Calculated properties

According to harmonic transition-state theory on RPBE//rev-vdW-DF2, MoF6_ads + AlH3_ads → MoF5_ads + AlH3F_ads over Mo(110) (remark: an adsorbed state has a lower form, perhaps behind a barrier; only an estimate, as no saddle converged; a reactant or product has no intact minimum; further bonds break past the saddle) has a log10 of the forward rate constant in s⁻¹ (200 °C, per site at unit coverages) of -0.8, a log10 of the forward rate constant in s⁻¹ (300 °C, per site at unit coverages) of 1.5 and a log10 of the forward rate constant in s⁻¹ (400 °C, per site at unit coverages) of 3.1.
At the harmonic transition-state theory on rev-vdW-DF2 level, the reaction Ru(tmm)(CO)3* → Ru(CH2C(CH)CH2)(CO)3* + H* on Ru/Si-terminated CsCl-type RuSi(110) (tmm: trimethylenemethane) (remark: this method missed its lab check on barriers; the barrier may be too low, as DFT didn't follow the whole path) shows a log10 of the forward rate constant in s⁻¹ (200 °C) of 4.6, a log10 of the forward rate constant in s⁻¹ (300 °C) of 6.0, a log10 of the forward rate constant in s⁻¹ (400 °C) of 7.0, a log10 of the backward rate constant in s⁻¹ (300 °C, per site at unit coverages) of -5.8 and a log10 of the reaction probability per collision from the gas (300 °C) of -6.9.
At the harmonic transition-state theory on rev-vdW-DF2 level, decomposition of adsorbed SiICH2CHCH2 to adsorbed CH2CHCH2 and adsorbed SiI on Co/Si-terminated CoSi(100) (remark: this method missed its lab check on barriers) shows a log10 of the forward rate constant in s⁻¹ (200 °C) of 2.8, a log10 of the forward rate constant in s⁻¹ (300 °C) of 4.6, a log10 of the forward rate constant in s⁻¹ (400 °C) of 5.8 and a log10 of the backward rate constant in s⁻¹ (300 °C, per site at unit coverages) of 6.0.
At the harmonic transition-state theory on RPBE//rev-vdW-DF2 level, Ru(cyclo-CCH2CH2CHCHCH2CH2CH)(CH2CHCH2)2* → Ru(CH2CHCH2)2* + cyclo-CCH2CH2CHCHCH2CH2CH* on Ru(0001) (remark: the barrier may be far too high, as the path may not begin at the reactant's lowest pose) shows a log10 of the forward rate constant in s⁻¹ (200 °C) of 4.6, a log10 of the forward rate constant in s⁻¹ (300 °C) of 6.1, a log10 of the forward rate constant in s⁻¹ (400 °C) of 7.2 and a log10 of the backward rate constant in s⁻¹ (300 °C, per site at unit coverages) of 0.6.
According to harmonic transition-state theory on optB88-vdW//rev-vdW-DF2, the reaction Al(C2H5)3* → Al(C2H5)2* + C2H5* on Al-terminated θ-CuAl2(001) precovered with 1.1 acac per nm² (1.83 nm² cell, acac: acetylacetonate) (remark: the same calculation in rev-vdW-DF2 missed its lab check on clean surfaces' barriers; the surface itself rearranges; it may split as it lands; may be too fast, as any rise to the separated fragments isn't counted) has a log10 of the forward rate constant in s⁻¹ (200 °C) of 10.0, a log10 of the forward rate constant in s⁻¹ (300 °C) of 10.5 and a log10 of the forward rate constant in s⁻¹ (400 °C) of 10.9.
At the harmonic transition-state theory on r²SCAN+rVV10//rev-vdW-DF2 level, the reaction NH3* + Br* → NH2* + HBr* on Si-terminated hexagonal MoSi2(10-11) (remark: the same calculation in rev-vdW-DF2 missed its lab check on barriers; the surface itself rearranges) shows a log10 of the forward rate constant in s⁻¹ (200 °C, per site at unit coverages) of -2.2, a log10 of the forward rate constant in s⁻¹ (300 °C, per site at unit coverages) of 0.5 and a log10 of the forward rate constant in s⁻¹ (400 °C, per site at unit coverages) of 2.4.
At the harmonic transition-state theory on RPBE//rev-vdW-DF2 level, C2H4* → 2 CH2* on the Si-terminated PtSi(011) surface (b < a < c) shows a log10 of the forward rate constant in s⁻¹ (200 °C) of -9.2, a log10 of the forward rate constant in s⁻¹ (300 °C) of -5.0, a log10 of the forward rate constant in s⁻¹ (400 °C) of -2.1, a log10 of the backward rate constant in s⁻¹ (300 °C, per site at unit coverages) of 7.4 and a log10 of the reaction probability per collision from the gas (300 °C) of -11.2.
According to harmonic transition-state theory on r²SCAN+rVV10//rev-vdW-DF2, CH2C(O)O* dissociation into CH2* and CO2* on Cu(111) (remark: the same calculation in rev-vdW-DF2 missed its lab check on barriers) has a log10 of the forward rate constant in s⁻¹ (200 °C) of 1.6, a log10 of the forward rate constant in s⁻¹ (300 °C) of 3.8, a log10 of the forward rate constant in s⁻¹ (400 °C) of 5.4 and a log10 of the backward rate constant in s⁻¹ (300 °C, per site at unit coverages) of 7.2.
According to harmonic transition-state theory on RPBE//rev-vdW-DF2, the reaction CH2C(O)CHCHCHC* → CH2C(O)CCHCHC* + H* on Rh(211) has a log10 of the forward rate constant in s⁻¹ (200 °C) of 4.9, a log10 of the forward rate constant in s⁻¹ (300 °C) of 6.4, a log10 of the forward rate constant in s⁻¹ (400 °C) of 7.5 and a log10 of the backward rate constant in s⁻¹ (300 °C, per site at unit coverages) of 4.8.
According to harmonic transition-state theory on RPBE//rev-vdW-DF2, the surface step Al(Me-amd)Cl2* → AlCl2* + Me-amd* on the Al/Sc-terminated Al3Sc(111) surface (Me-amd: N,N'-dimethylacetamidinate) (remark: a pose with a barely broken bond is lower) has a log10 of the forward rate constant in s⁻¹ (200 °C) of 7.4, a log10 of the forward rate constant in s⁻¹ (300 °C) of 8.2 and a log10 of the forward rate constant in s⁻¹ (400 °C) of 8.8.
According to harmonic transition-state theory on RPBE//rev-vdW-DF2, the loss of one H atom from adsorbed CH3CHC(O)CHCHCHCH to the Ni(111) surface, leaving CH2CHC(O)CHCHCHCH* and H* (remark: close to its periodic image, so may depend on the cell's size) has a log10 of the forward rate constant in s⁻¹ (200 °C) of 6.1, a log10 of the forward rate constant in s⁻¹ (300 °C) of 7.2, a log10 of the forward rate constant in s⁻¹ (400 °C) of 8.1 and a log10 of the backward rate constant in s⁻¹ (300 °C, per site at unit coverages) of 6.7.
According to harmonic transition-state theory on r²SCAN+rVV10//rev-vdW-DF2, the step in which adsorbed Ir(CH2CHCH2)(CO)3 and adsorbed H react to give adsorbed Ir(CO)3 and adsorbed CH3CHCH2 on Ir(111) (remark: the same calculation in rev-vdW-DF2 missed its lab check on barriers; a bond is so stretched that an adsorbate may be little more than its pieces; a ligand is bound by another atom than usual; the saddle is only one stage's, and another may be higher; a lower path, on which other bonds change too, may exist; the barrier may be far too high, as the path may not begin at the reactant's lowest pose; DFT didn't follow the whole path) has a log10 of the forward rate constant in s⁻¹ (200 °C, per site at unit coverages) of -7.1, a log10 of the forward rate constant in s⁻¹ (300 °C, per site at unit coverages) of -3.2 and a log10 of the forward rate constant in s⁻¹ (400 °C, per site at unit coverages) of -0.4.
According to harmonic transition-state theory on optB88-vdW//rev-vdW-DF2, Mo(NH2)Br3(ad) → Mo(NH2)Br2(ad) + Br(ad) on β-Mo2N(001) (Mo/N-terminated) (remark: the same calculation in rev-vdW-DF2 missed its lab check on barriers) has a log10 of the forward rate constant in s⁻¹ (200 °C) of 9.1, a log10 of the forward rate constant in s⁻¹ (300 °C) of 9.8, a log10 of the forward rate constant in s⁻¹ (400 °C) of 10.3 and a log10 of the backward rate constant in s⁻¹ (300 °C, per site at unit coverages) of 8.9.
According to harmonic transition-state theory on rev-vdW-DF2, the reaction Si2* → 2 Si* on Al/Co-terminated CoAl(110) (remark: this method missed its lab check on barriers) has a log10 of the forward rate constant in s⁻¹ (200 °C) of 7.7, a log10 of the forward rate constant in s⁻¹ (300 °C) of 8.6, a log10 of the forward rate constant in s⁻¹ (400 °C) of 9.2 and a log10 of the backward rate constant in s⁻¹ (300 °C, per site at unit coverages) of 7.4.
According to harmonic transition-state theory on rev-vdW-DF2, the elementary step SiH4* + Cl* → SiH3* + HCl* on TiSi(210) with Si termination (b < c < a setting) (remark: this method missed its lab check on barriers; only an estimate, as no saddle converged) has a log10 of the forward rate constant in s⁻¹ (200 °C, per site at unit coverages) of 0.2, a log10 of the forward rate constant in s⁻¹ (300 °C, per site at unit coverages) of 2.7, a log10 of the forward rate constant in s⁻¹ (400 °C, per site at unit coverages) of 4.5 and a log10 of the backward rate constant in s⁻¹ (300 °C, per site at unit coverages) of 12.0.
At the harmonic transition-state theory on r²SCAN+rVV10//rev-vdW-DF2 level, the reaction HF* → F* + H* on Si-terminated MnP-type RhSi(011) (axes b < a < c) (remark: the same calculation in rev-vdW-DF2 missed its lab check on barriers) shows a log10 of the forward rate constant in s⁻¹ (200 °C) of 11.3, a log10 of the forward rate constant in s⁻¹ (300 °C) of 11.3, a log10 of the forward rate constant in s⁻¹ (400 °C) of 11.3, a log10 of the backward rate constant in s⁻¹ (300 °C, per site at unit coverages) of -2.9 and a log10 of the reaction probability per collision from the gas (300 °C) of -0.2.
According to harmonic transition-state theory on r²SCAN+rVV10//rev-vdW-DF2, the reaction Ir(cyclo[C(CHCH3)CHCHCHCH])(cod)* → Ir(cod)* + cyclo[C(CHCH3)CHCHCHCH]* on Si-terminated IrSi(011) (axes b < a < c) (cod: 1,5-cyclooctadiene) (remark: the same calculation in rev-vdW-DF2 missed its lab check on barriers; no saddle was found on the path) has a log10 of the forward rate constant in s⁻¹ (200 °C) of 9.8, a log10 of the forward rate constant in s⁻¹ (300 °C) of 10.6, a log10 of the forward rate constant in s⁻¹ (400 °C) of 11.1 and a log10 of the backward rate constant in s⁻¹ (300 °C, per site at unit coverages) of 0.8.
At the harmonic transition-state theory on rev-vdW-DF2 level, the loss of one H atom from adsorbed CH3N(CH3)CH2CN(CH3)CH3 to the Co(0001) surface, leaving CH3N(CH2)CH2CN(CH3)CH3* and H* (remark: this method missed its lab check on barriers) shows a log10 of the forward rate constant in s⁻¹ (200 °C) of 6.4, a log10 of the forward rate constant in s⁻¹ (300 °C) of 7.5, a log10 of the forward rate constant in s⁻¹ (400 °C) of 8.3 and a log10 of the backward rate constant in s⁻¹ (300 °C, per site at unit coverages) of 5.4.
According to harmonic transition-state theory on r²SCAN+rVV10//rev-vdW-DF2, the elementary step Al(CH3)2Cl2* + Rh(CO)2* → Rh(CH3)(CO)2* + Al(CH3)Cl2* on Al/Rh-terminated RhAl(110) (remark: the same calculation in rev-vdW-DF2 missed its lab check on barriers; the saddle is only one stage's, and another may be higher; DFT didn't follow the whole path; the saddle is mainly another motion than the bond's breaking) has a log10 of the forward rate constant in s⁻¹ (200 °C, per site at unit coverages) of 2.6, a log10 of the forward rate constant in s⁻¹ (300 °C, per site at unit coverages) of 4.0, a log10 of the forward rate constant in s⁻¹ (400 °C, per site at unit coverages) of 5.0 and a log10 of the backward rate constant in s⁻¹ (300 °C, per site at unit coverages) of 3.1.
According to harmonic transition-state theory on RPBE//rev-vdW-DF2, CH3N* → CH3* + N* on the Hf/N-terminated HfN(100) surface (remark: the program warned about an electronic state) has a log10 of the forward rate constant in s⁻¹ (200 °C) of -13.2, a log10 of the forward rate constant in s⁻¹ (300 °C) of -8.8, a log10 of the forward rate constant in s⁻¹ (400 °C) of -5.7 and a log10 of the backward rate constant in s⁻¹ (300 °C, per site at unit coverages) of -4.0.
According to harmonic transition-state theory on RPBE//rev-vdW-DF2, the reaction CH3O* → CH3* + O* on N-terminated ε-TaN(10-11) has a log10 of the forward rate constant in s⁻¹ (200 °C) of 1.1, a log10 of the forward rate constant in s⁻¹ (300 °C) of 3.2, a log10 of the forward rate constant in s⁻¹ (400 °C) of 4.6 and a log10 of the backward rate constant in s⁻¹ (300 °C, per site at unit coverages) of -11.7.
According to harmonic transition-state theory on RPBE//rev-vdW-DF2, COH* dissociation into OH* and C* on the Si-terminated NiSi2(111) surface has a log10 of the forward rate constant in s⁻¹ (200 °C) of 5.2, a log10 of the forward rate constant in s⁻¹ (300 °C) of 6.6, a log10 of the forward rate constant in s⁻¹ (400 °C) of 7.5 and a log10 of the backward rate constant in s⁻¹ (300 °C, per site at unit coverages) of -2.0.
At the harmonic transition-state theory on RPBE//rev-vdW-DF2 level, SiBrCl(a) → SiBr(a) + Cl(a) on the Si-terminated (111) face of TiSi2, Strukturbericht C54 (remark: the saddle has no imaginary mode on a rigid slab; the surface itself rearranges) shows a log10 of the forward rate constant in s⁻¹ (200 °C) of 4.4, a log10 of the forward rate constant in s⁻¹ (300 °C) of 5.8, a log10 of the forward rate constant in s⁻¹ (400 °C) of 6.7 and a log10 of the backward rate constant in s⁻¹ (300 °C, per site at unit coverages) of 7.5.
At the harmonic transition-state theory on r²SCAN+rVV10//rev-vdW-DF2 level, CH3C(CH)CH2* → CH3C(C)CH2* + H* on the Al-terminated Al3Ta(110) surface (remark: the same calculation in rev-vdW-DF2 missed its lab check on barriers) shows a log10 of the forward rate constant in s⁻¹ (200 °C) of 6.3, a log10 of the forward rate constant in s⁻¹ (300 °C) of 7.5, a log10 of the forward rate constant in s⁻¹ (400 °C) of 8.4 and a log10 of the backward rate constant in s⁻¹ (300 °C, per site at unit coverages) of 10.2.